Computed values

We ran r2SCAN on interstitial O at the Σ3 (111)[1-10] symmetric tilt grain boundary in bcc Mo (one O atom per 0.17 nm² of boundary, pulled along its normal at 0 K with the lateral lattice held, 30-site bicrystal 4.5 Å across at its narrowest with boundaries 14 Å apart, strain counted from the clean bicrystal's length) and found that its distance between the Mo-O neighbours that the load stretches most (at the highest stress) is 2.95 Å, its radius of the largest void, to the nearest nucleus (at the highest stress) is 2.1 Å and its largest lateral slip between neighbouring atoms (at the highest stress) is 0.5 Å.